Calculated properties

We ran DFT (r2SCAN) on Cu6InO8 (space group Fm-3m) and found that its density is 5.42 g/cm³, its energy above competing phases is 15 meV/atom, its cohesive energy is 4.15 eV/atom and its states at Fermi level is 0.15 per eV per atom. We ran DFT (r2SCAN) on BaCu2GeSe2S2 (space group C2) and found that its density is 4.72 g/cm³, its energy above competing phases is 50 meV/atom and its cohesive energy is 3.95 eV/atom.